Calculated properties

## nitrogen incorporated in place of oxygen in an amorphous In-Zn-O network (In-to-Zn ratio of 2 to 1), at an O site originally bonded to In at 2.10 Å, In at 2.18 Å, In at 2.26 Å, In at 2.26 Å
HISS results
remark: a learned potential made the glass; not checked against measurements, and a related check on crystals missed; one site in one model
energy change on filling the oxygen vacancy from ½N2 (charge 0 before and -1 after, Fermi level at the conduction band edge, negative if favourable): 0.68 eV
energy change on filling the oxygen vacancy from ½N2 (charge +2 before and -1 after, Fermi level at the conduction band edge, negative if favourable): 0.75 eV

## N on O's site in amorphous InGaZnO4 (cooled at 270 K/ps), at an O site originally bonded to Ga at 1.90 Å, Zn at 1.98 Å, Zn at 2.05 Å, In at 2.19 Å
DFT-r2SCAN results
remark: a learned potential made the glass; not checked against measurements, and a related check on crystals missed; one site in one model
energy change on filling the oxygen vacancy from ½N2 (charge 0 before and -1 after, Fermi level at the conduction band edge, negative if favourable): -0.16 eV
energy change on filling the oxygen vacancy from ½N2 (charge +2 before and -1 after, Fermi level at the conduction band edge, negative if favourable): 1.30 eV

## F on O's site in amorphous In-Ga-Zn oxide (In:Ga:Zn = 1:3:6), at an O site originally bonded to Ga at 1.85 Å, Zn at 1.96 Å, Zn at 2.05 Å, In at 2.63 Å
HISS results
remark: a learned potential made the glass; not checked against measurements; one site in one model
energy change on filling the oxygen vacancy from ½F2 (charge 0 before and +1 after, Fermi level at the conduction band edge, negative if favourable): -4.25 eV
energy change on filling the oxygen vacancy from ½F2 (charge +2 before and +1 after, Fermi level at the conduction band edge, negative if favourable): -4.77 eV

## fluorine incorporated in place of oxygen in an amorphous Ga-Zn-O network (Ga-to-Zn ratio of 5 to 1), at an O site originally bonded to Ga at 1.84 Å, Ga at 1.92 Å, Ga at 1.96 Å
HSE06 (relaxed in HSE06) results
remark: a learned potential made the glass; not checked against measurements; one site in one model
energy change on filling the oxygen vacancy from ½F2 (charge 0 before and +1 after, Fermi level at the conduction band edge, negative if favourable): -4.27 eV
energy change on filling the oxygen vacancy from ½F2 (charge +2 before and +1 after, Fermi level at the conduction band edge, negative if favourable): -4.61 eV

## single N-for-O substitution in an amorphous oxide with cation composition In:Ga:Zn = 4:2:3, at an O site originally bonded to Zn at 2.08 Å, In at 2.11 Å, In at 2.18 Å, In at 2.21 Å
DFT-r2SCAN results
remark: a learned potential made the glass; not checked against measurements, and a related check on crystals missed; one site in one model
energy change on filling the oxygen vacancy from ½N2 (charge 0 before and -1 after, Fermi level at the conduction band edge, negative if favourable): 0.75 eV
energy change on filling the oxygen vacancy from ½N2 (charge +2 before and -1 after, Fermi level at the conduction band edge, negative if favourable): 1.25 eV

## single F-for-O substitution in an amorphous oxide with cation composition In:Ga:Zn = 1:4:1, at an O site originally bonded to Ga at 1.81 Å, Ga at 1.91 Å, In at 2.12 Å
DD-PBE0 results
remark: a learned potential made the glass; not checked against measurements; one site in one model
energy change on filling the oxygen vacancy from ½F2 (charge 0 before and +1 after, Fermi level at the conduction band edge, negative if favourable): -4.50 eV
energy change on filling the oxygen vacancy from ½F2 (charge +2 before and +1 after, Fermi level at the conduction band edge, negative if favourable): -4.62 eV

## chlorine incorporated in place of oxygen in an amorphous In-Ga-O network (In-to-Ga ratio of 1 to 1), at an O site originally bonded to Ga at 1.83 Å, In at 2.11 Å, In at 2.16 Å
DD-PBE0 results
remark: a learned potential made the glass; not checked against measurements; one site in one model
energy change on filling the oxygen vacancy from ½Cl2 (charge 0 before and +1 after, Fermi level at the conduction band edge, negative if favourable): -1.62 eV
energy change on filling the oxygen vacancy from ½Cl2 (charge +2 before and +1 after, Fermi level at the conduction band edge, negative if favourable): -3.22 eV

## single N-for-O substitution in an amorphous oxide with cation composition In:Ga:Zn = 1:1:4, at an O site originally bonded to Ga at 1.82 Å, Zn at 1.89 Å, Zn at 1.92 Å
HISS results
remark: a learned potential made the glass; not checked against measurements, and a related check on crystals missed; one site in one model
energy change on filling the oxygen vacancy from ½N2 (charge 0 before and -1 after, Fermi level at the conduction band edge, negative if favourable): 0.16 eV
energy change on filling the oxygen vacancy from ½N2 (charge +2 before and -1 after, Fermi level at the conduction band edge, negative if favourable): -1.28 eV

## nitrogen incorporated in place of oxygen in an amorphous In-Ga-O network (In-to-Ga ratio of 3 to 1), at an O site originally bonded to In at 2.14 Å, In at 2.19 Å, In at 2.28 Å
HSE06 (relaxed in HSE06) results
remark: a learned potential made the glass; not checked against measurements, and a related check on crystals missed; one site in one model
energy change on filling the oxygen vacancy from ½N2 (charge 0 before and -1 after, Fermi level at the conduction band edge, negative if favourable): 0.90 eV
energy change on filling the oxygen vacancy from ½N2 (charge +2 before and -1 after, Fermi level at the conduction band edge, negative if favourable): 1.15 eV

## single N-for-O substitution in an amorphous oxide with cation composition In:Ga:Zn = 1:3:2, mean over sites
DFT-r2SCAN results
remark: a learned potential made the glass; not checked against measurements, and a related check on crystals missed
energy change on filling the oxygen vacancy from ½N2 (charge 0 before and -1 after, Fermi level at the conduction band edge, negative if favourable): 0.01 eV
energy change on filling the oxygen vacancy from ½N2 (charge +2 before and -1 after, Fermi level at the conduction band edge, negative if favourable): -0.28 eV

## single Cl-for-O substitution in an amorphous oxide with cation composition In:Ga:Zn = 2:3:1, at an O site originally bonded to Ga at 1.84 Å, Ga at 1.85 Å, In at 2.16 Å
HSE06 (relaxed in HSE06) results
remark: a learned potential made the glass; not checked against measurements; one site in one model
energy change on filling the oxygen vacancy from ½Cl2 (charge 0 before and +1 after, Fermi level at the conduction band edge, negative if favourable): -1.80 eV
energy change on filling the oxygen vacancy from ½Cl2 (charge +2 before and +1 after, Fermi level at the conduction band edge, negative if favourable): -2.30 eV